Simulation summary

Co_Si at the coincidence-site interface between C54 TiSi₂(001) and TiN(111) terminated by Ti, 1 solute atom/1.38 nm², supercell matching 7:19 surface cells, rotation θ = 4.2°, ε(TiN) = -3.1%, -3.6%, with a < b < c / r2SCAN meta-GGA (remark: not checked against measurements; an idealized interface, with no sites tried inside the TiN; may depend strongly on the coverage; the host has moments that may be an artifact; the interface was relaxed in a higher electronic state; the conductor would break within itself first) / E_seg^FS, substitutional solute from bulk TiSi₂ to the TiSi₂ fracture surface (negative = bound): -2.10 eV
unpassivated clean InN(112̄0) surface, reaction Ga(C2H5)3(g) → Ga(C2H5)2* + C2H5* (dissociative adsorption; Ga(C2H5)2 goes to the N atom and C2H5 to the In atom) at two bonded surface atoms (bare In and bare N), 1.40 nm² surface cell / ωB97M-V//r2SCAN+rVV10 (remark: not checked against measurements) / E_ads before reaction (negative = bound): -2.47 eV / reaction energy from separated reactants to product: -2.63 eV
non-crystalline In–Ga–Zn oxide with [In]:[Ga]:[Zn] = 3:2:1, O atom (bonded to 2 In and 2 Ga; 2.53 Å from the defect) at an O vacancy holding one H (charge -1; as H on metal; the missing O was bonded to 2 In and 2 Ga; nearest metals Ga at 1.6 Å, Ga at 1.7 Å, In at 2.5 Å, In at 2.9 Å and In at 3.5 Å) / r2SCAN meta-GGA (remark: such values missed their lab check; a learned potential made the glass; metals trap two of the electrons, and in HSE06 such forms are almost never as stable as charge +1; includes a lasting rearrangement of the glass) / C_Q (e²qQ/h) of ¹⁷O: 3.82 MHz / EFG tensor asymmetry: 0.79
Hf-doped layered hexagonal Al₀.₇₅Sc₀.₂₅N with charge-compensating cation vacancies (Hf on 6.25%, vacancies on 2.08% of cation sites), layers held flat, lattice-matched in plane to wurtzite (0001), biaxially strained by +1%, one SQS supercell (Al₃₂Sc₁₂Hf₃N₄₈) / DFT (PBEsol) (remark: not checked against measurements) / a-axis length: 3.315 Å / cell length c: 4.425 Å
surface reaction SiCl₄(ads) → SiCl₃(ads) + Cl(ads) on Ni/Si-terminated NiSi(111) initially covered with CH₂CHCH₂ at 1.7 per nm², surface cell area 1.16 nm² / harmonic transition-state theory on rev-vdW-DF2 (remark: this method missed its lab check on clean surfaces' barriers; DFT didn't follow the whole path; may be too fast, as any rise to the separated fragments isn't counted) / log₁₀ of the forward rate constant k_f (s⁻¹) at 200 °C: 7.7 / log₁₀ of the forward rate constant k_f (s⁻¹) at 300 °C: 8.5 / log₁₀ of the forward rate constant k_f (s⁻¹) at 400 °C: 9.1 / log10 of the unblocked reaction probability per gas-surface encounter at 300 °C (no blocking by the layer): -3.5
N replacing O, plus added H, near the interface of an amorphous Al₂O₃ layer on amorphous InGaZnO₄, 2.7 angstroms inside the InGaZnO₄ (amorphous) from interface 2 / HSE06 hybrid DFT (remark: one site in one model; a metastable level; the passivant doesn't stay bonded at the defect; includes a wider rearrangement of the stack; an unsure charge correction; its depth differs with its charge; this method missed its lab check) / thermodynamic charge-state transition energy (+4/+3) measured from the valence band top of amorphous InGaZnO₄: 1.53 eV
the aqueous cleavage of the Si-N bond of Si(NH2)2-NH in the ring Si(NH2)2NH(SiH2NH)3 (a cluster model of silicon nitride) by HF with H3O⁺, 3 further explicit waters, etchant at 1 mol/L, its parts already together, associative path / PBE0-D3(BJ)/SMD//B3LYP-D4 (remark: this method missed its lab check) / ΔG(separated reactants → reactant complex) at 25 °C: -39.0 kJ mol⁻¹ / Gibbs free energy of the first transition state (Si-O bond formation) relative to the separated reactants at 25 °C: -16.4 kJ mol⁻¹ / free energy of intermediate 1 (adduct) at 25 °C with respect to the separated reactants: -46.0 kJ mol⁻¹ / G_rel of the 2nd TS (2 H transfers, T = 25 °C, zero at isolated reactants): -39.3 kJ mol⁻¹ / Gibbs free energy of the second intermediate (adduct) relative to the separated reactants at 25 °C: -77.1 kJ mol⁻¹ / G_rel of the 3rd TS (3 H transfers, T = 25 °C, separated reactants as reference): -52.1 kJ mol⁻¹
surface step AlH(CH₃)₂(ads) → AlH(CH₃)(ads) + CH₃(ads) on Al/Ir-terminated IrAl(110) with a preadsorbed CH₂CHCH₂ coverage of 2.9 nm⁻², surface cell area 1.02 nm² / harmonic transition-state theory on RPBE//rev-vdW-DF2 (remark: a bond is so stretched that an adsorbate may be little more than its pieces; the barrier may be far too high, as the path may not begin at the reactant's lowest pose) / lg(k_rev/s⁻¹) at 300 °C, site-normalised, unit coverages: -2.4